Crystal  Space group  Functional  Remark  Highest optical phonon frequency at Γ [cm⁻¹]
Ni2GeS4  I-42m  MACE-MPA-0 (machine-learned potential)  without LO-TO splitting  329